GGA-PBEsol predicts that Hf2SnGeO8 (space group Cmmm, no. 65) (biaxially strained by -1.5% in the (010) plane) has an electron effective mass m* of 0.36 m_0.
GGA-PBEsol predicts that selenium (Se) (space group P3121, no. 152) has an electron effective mass m* of 0.08 m_0.
r²SCAN predicts that CdSn5S6 (space group Pm, no. 6) has an electron effective mass m* of 0.37 m_0.
r²SCAN predicts that Ge2SSe (space group Pmn21) has an electron effective mass m* of 0.27 m_0.